Simulation summary

Formula	Symmetry	Case	Functional	Atomic volume [Å³ per atom]
rhombohedral ordered Hg0.4Mg0.6S0.8Se0.2	No. 160	-2% biaxial strain in the (0001) plane	PW91	24.9